DFT results

InN [P63mc] (wurtzite structure, in tension along [0001], other stresses relaxed) was studied in DFT-PBEsol, where its tensile stress (true) at 15% extension equals 24.3 GPa, its tensile stress (true) at 16.5% extension equals 24.6 GPa, its tensile stress (true) at 17% extension equals 24.6 GPa, its tensile stress (true) at 17.5% extension equals 24.4 GPa, its tensile stress (true) at 18.1% extension equals 24.1 GPa and its tensile stress (true) at 18.8% extension equals 23.6 GPa.